First-principles data

With r2SCAN+rVV10, we obtain for ZrAtBr<sub>2</sub> (Ama2) an electrons per atom (filled shells, Zr 4d) of 2.8, a band centre from the Fermi level (filled shells, Zr 4d) of -3.97 eV, an electrons per atom (filled shells, At 6p) of 5.1, a band centre from the Fermi level (filled shells, At 6p) of -3.64 eV, an electrons per atom (filled shells, Br 4p) of 5.3 and a band centre from the Fermi level (filled shells, Br 4p) of -4.86 eV.

Calculations on Ti6InGa (P-6m2) with DFT (r2SCAN) yield an electrons per atom (filled shells, Ga 4s) of 1.2, a band centre from the Fermi level (filled shells, Ga 4s) of -6.67 eV, an electrons per atom (filled shells, Ga 4p) of 2.7 and a band centre from the Fermi level (filled shells, Ga 4p) of -2.36 eV.